monoclinic HfO2 (space group P21/c), Sn on Hf's site next to a vacancy of O, on the O site with 3 Hf neighbours at a mean 2.08 Å, net spin 1 μB at charge -1 and 0 μB at charge -2; r²SCAN (remark: such values missed their lab check); E_rel (q = -1, from the q = -2 geometry): 0.71 eV; Huang–Rhys factor on the q = -1 potential energy surface, starting from the q = -2 structure: 18; accepting-mode phonon energy ħΩ for charge state -1, along the -1/-2 configuration coordinate: 29 meV; E_rel (q = -2, from the q = -1 geometry): 0.62 eV; Huang–Rhys factor on the q = -2 potential energy surface, starting from the q = -1 structure: 16; accepting-mode phonon energy ħΩ for charge state -2, along the -1/-2 configuration coordinate: 27 meV
β-Si3N4, H_i, spin-polarized, total moment 0 μB at charge state +1 and 1 μB at charge state 0, not the lowest-energy structure but a metastable one at charge state +1; DD-r2SCAN (remark: a lower electronic state was found; one charge is never the lowest (negative U); from an extrapolated curve; such values missed their lab check); E_rel (q = 0, from the q = +1 geometry): 2.78 eV
4H-SiC (space group P6_3mc), Fe_i, spin-polarized, total moment 3 μB at charge state +1 and 2 μB at charge state 0, not the lowest-energy structure but a metastable one at charge state +1; HSE (remark: such values missed their lab check); E_rel (q = +1, from the q = 0 geometry): 0.39 eV; Huang–Rhys factor on the q = +1 potential energy surface, starting from the q = 0 structure: 6.1; accepting-mode phonon energy ħΩ for charge state +1, along the +1/0 configuration coordinate: 56 meV; E_rel (q = 0, from the q = +1 geometry): 0.38 eV; Huang–Rhys factor on the q = 0 potential energy surface, starting from the q = +1 structure: 5.8; accepting-mode phonon energy ħΩ for charge state 0, along the +1/0 configuration coordinate: 57 meV
α-quartz SiO2, Sn_Si–V_O pair, M_tot = 1 μ_B at q = -1, M_tot = 0 μ_B at q = -2; DD-r2SCAN (remark: the same atoms are lower as another defect; such values missed their lab check); E_rel (q = -1, from the q = -2 geometry): 1.37 eV; Huang–Rhys factor on the q = -1 potential energy surface, starting from the q = -2 structure: 52; accepting-mode phonon energy ħΩ for charge state -1, along the -1/-2 configuration coordinate: 21 meV; E_rel (q = -2, from the q = -1 geometry): 1.44 eV; Huang–Rhys factor on the q = -2 potential energy surface, starting from the q = -1 structure: 49; accepting-mode phonon energy ħΩ for charge state -2, along the -1/-2 configuration coordinate: 24 meV
Si, Ti_i, M_tot = 2 μ_B at q = +2, M_tot = 3 μ_B at q = +1; r²SCAN (remark: one charge would lose its carrier to a band; this level is far from its measurements; such values missed their lab check); E_rel (q = +2, from the q = +1 geometry): 0.05 eV; Huang–Rhys factor on the q = +2 potential energy surface, starting from the q = +1 structure: 2.0; accepting-mode phonon energy ħΩ for charge state +2, along the +2/+1 configuration coordinate: 26 meV; E_rel (q = +1, from the q = +2 geometry): 0.05 eV; Huang–Rhys factor on the q = +1 potential energy surface, starting from the q = +2 structure: 2.0; accepting-mode phonon energy ħΩ for charge state +1, along the +2/+1 configuration coordinate: 27 meV